ZrSiO4 (I4_1/amd, no. 141), interstitial H paired with interstitial H, charge -1, spin 1/2, about C1 symmetry, nucleus: Si with 4 O at 1.61 to 1.64 Å, 3.69 Å from the atom with the most spin / DFT-HSE06 (remark: this charge is never the stable one; the isotropic part lacks core polarization) / ²⁹Si isotropic hyperfine coupling constant -2.32 MHz / anisotropic ²⁹Si hyperfine constant b (A∥ = a + 2b) -0.62 MHz
reaction HI* + O* → OH* + I* on Al/Cu-terminated η2-CuAl(001) (axes b < c < a) / harmonic transition-state theory on r²SCAN+rVV10//rev-vdW-DF2 (remark: the same calculation in rev-vdW-DF2 missed its lab check on barriers) / log10 of the forward rate constant in s⁻¹ at 200 °C, per site at unit coverages 11.8 / log10 of the forward rate constant in s⁻¹ at 300 °C, per site at unit coverages 12.0 / log10 of the forward rate constant in s⁻¹ at 400 °C, per site at unit coverages 12.2 / log10 of the reverse rate constant in s⁻¹ at 300 °C, per site at unit coverages -2.7
AlN (P6_3mc, no. 186), As_N at an a-type edge threading dislocation, Burgers vector 1/3⟨11-20⟩, line along [0001], glide plane (1-100), core structure: 4 ring, one defect per 10.0 Å of line / dielectric-dependent r²SCAN hybrid on r²SCAN geometries (remark: the same calculation in r2SCAN missed its lab check in Si; the clean core has a lower form, which was corrected for; the core shifts or is rebuilt, so it depends on the defects' spacing) / binding energy to the dislocation in charge state 0 (positive = attractive) 4.59 eV
3C-GaP, Cr atom occupying a Ga lattice site, net charge: -1, number of unpaired electrons: 4 / DFT-r2SCAN (remark: rough, as its electronic state depends on the k-points) / minimum chromium–phosphorus separation r_min 2.37 Å / bond-stretching force constant k between Cr and its nearest P neighbor 6.8 eV/Å² / d(Cr–P) for the 2nd–4th nearest P atoms 2.38 Å / radial force constant kr between Cr and each of the 2nd to 4th closest neighbouring P atoms 6.3 eV/Å²
gas-phase conversion of In(CH3)3 to In(SiCl3)(CH3)2 via silylation by Si2Cl6 with release of SiCl3CH3 / CCSD(T)//ωB97X-D3(BJ) (remark: not checked against measurements) / molar reaction enthalpy ΔrH at T = 298 K -77.0 kJ mol⁻¹
Cu (Fm-3m, no. 225), Ta randomly substituted for Cu, concentration of 5.8 per 100 host sites, no thermal vibrations, isotropic average / LDA + Kubo-Greenwood on PBEsol geometries / residual resistivity ρ0 85.0 micro-ohm cm / residual electrical resistivity normalized by defect concentration 15 μΩ cm per % of sites
the transition state of the gas-phase ligand exchange WOF4 + SiH3N(CH3)2 → WO(N(CH3)2)F3 + SiH3F, singlet path / ωB97X-V / magnitude of the imaginary wavenumber 213 cm-1 / net Hirshfeld charge on the first reactant moiety -0.07 e
gaseous BiF4, name: bismuth tetrafluoride / binary-encounter-Bethe (BEB) theory on G0W0 levels//ωB97X-D3(BJ) (remark: not checked against measurements) / total ionisation cross section σ_ion for 12 eV electrons 0.00852 Å² / total ionisation cross section σ_ion for 15 eV electrons 0.0906 Å² / total ionisation cross section σ_ion for 20 eV electrons 1.45 Å² / total ionisation cross section σ_ion for 30 eV electrons 4.07 Å² / total ionisation cross section σ_ion for 50 eV electrons 6.85 Å² / total ionisation cross section σ_ion for 70 eV electrons 7.98 Å²
wurtzite GaN (P6_3mc, no. 186), Rh atom occupying a Ga lattice site, charge 0, spin 1, about C3v symmetry, nucleus: Rh with 4 N at 1.99 to 2.07 Å, part of the defect and with the most spin / PBEsol on HSE06 geometries (remark: transition-metal guests' couplings missed their lab check; the orbital term is left out, and may be large) / isotropic ¹⁰³Rh hyperfine coupling a 21.9 MHz / anisotropic ¹⁰³Rh hyperfine constant b (A∥ = a + 2b) 14.9 MHz
CH3CH2CH3* scission to CH3CH2CH2* + H* on Si-terminated ZrSi2 (021) (axis convention c < a < b) / harmonic transition-state theory on r²SCAN+rVV10//rev-vdW-DF2 (remark: the same calculation in rev-vdW-DF2 missed its lab check on barriers; the barrier may be too low, as DFT didn't follow the whole path) / log10 of the forward rate constant in s⁻¹ at 200 °C -1.2 / log10 of the forward rate constant in s⁻¹ at 300 °C 1.0 / log10 of the forward rate constant in s⁻¹ at 400 °C 2.6 / log10 of the reverse rate constant in s⁻¹ at 300 °C, per site at unit coverages -6.5 / log10 of the reactive sticking coefficient at 300 °C -11.7
the aqueous cleavage of the Si-O bond of Si(CH3)2(OH)-OH (a cluster model of a low-k organosilicate) by water, 3 further explicit waters, in pure water, associative path / PBE0-D3(BJ)/SMD//B3LYP-D4 (remark: this method missed its lab check) / free energy of activation ΔG_act (25 °C, max. rise from reactants or any prior minimum) 132.4 kJ mol⁻¹ / common logarithm of the transition-state theory (TST) rate per bond per second in pure water at 25 °C -10.4
Ir (Fm-3m, no. 225), substrate-free layer, 5.01 nm thick, parallel to the (100) plane, number of atomic layers: 26, T: 300 K, transport axis: [011] / RPBE on rescaled r²SCAN geometries (remark: not checked against measurements) / G_ball/W 108 G₀/nm / ballistic conductance per unit cross-sectional area 1.65 ×10¹⁵ S/m² / ballistic conductance per unit area relative to bulk 0.829 / CRTA conductivity divided by the bulk value at identical τ 0.715
the reaction NiCp(NO)* + H* → Ni(NO)* + CpH* on Ni/Si-terminated NiSi(111) precovered with 2.6 H per nm², 1.16 nm² cell / rev-vdW-DF2 (remark: this method missed its lab check on clean surfaces' barriers; the layer rearranges into a higher form than its reference, and a lower one may exist; a lower path, on which other bonds change too, may exist; only an estimate, as no saddle converged; further bonds break past the saddle) / barrier height from the separately adsorbed reactants 1.98 eV
rock-salt CaO with 8 Ba for Ca in 16 formula units, one quasi-random cell, stress-free, space group P1, pseudocubic axes a ≤ b ≤ c / r²SCAN+rVV10 (remark: not checked against measurements; includes local shifts around the defects) / mean Ca polar displacement along the a axis 0.070 Å / average polar displacement of Ca along b 0.068 Å / average polar displacement of Ca along c 0.124 Å / formal-charge ionic polarization 15.0 μC/cm²
16-formula-unit rock-salt MgO supercell with 2 Al_Mg and 1 V_Mg, zero-stress geometry in I4/mmm, lowest-energy atomic arrangement found, axes chosen so that apc ≤ bpc ≤ cpc / PBEsol on r²SCAN+rVV10 geometries (remark: this method missed its lab check) / optical dielectric constant along the a axis 3.14 / electronic dielectric constant ε∞ along b 3.12 / electronic (ion-clamped) permittivity along c 3.12
pristine p(2×2)-reconstructed Ge(100) with buckled dimers, Mo atom (bonded to O and 4 Cl) of intact adsorbed MoOCl4, at a coverage of 0.78/nm² / r²SCAN ΔSCF on r²SCAN+rVV10 geometries (remark: its lab check passed, but had no case like this; its calibration, in a metal, may not carry over; at best metastable, as a reacted form is lower; less sure, as electrons probably drifted into a level that the hole pulls down; less sure for a transition metal in a compound) / Mo 3d5/2 core-level binding energy (CLBE, from the surface's pre-adsorption vacuum level, aligned to one measured peak) 235.05 eV